Computed values

monoclinic HfO2(001) (aminated, bridging NH2: 3.8 nm⁻², bridging OH: 3.8 nm⁻²), reaction N-H* + Hf(NMe2)4 → N-Hf(NMe2)3* + HNMe2 (Hf(NMe2)4 = tetrakis(dimethylamido)hafnium), 1.06 nm² cell
functional: ωB97M-V//r2SCAN+rVV10
remark: r2SCAN+rVV10 missed its lab check on barriers; the slab has a lower form
transition-state energy relative to the separated reactants: -1.06 eV

bare (100) face of TiN, reaction Ru(EtCp)(NC4H4) → C11H12NRu* + H* (by C-H scission, on the surface's metal atoms; Ru(EtCp)(NC4H4) = (ethylcyclopentadienyl)(pyrrolyl)ruthenium) at a full inhibitor layer of bis(dimethylamino)dimethylsilane (bound by SiMe2(NMe2)2 → SiC4H12N* + C2H6N*; 1.1 per nm²), 1.78 nm² cell
functional: rev-vdW-DF2//r2SCAN+rVV10
remark: not checked against measurements; an unconfirmed saddle
transition-state energy relative to the separated reactants: 1.31 eV
ΔETS = ETS(with inhibitor) − ETS(without inhibitor), best site on each surface: 1.60 eV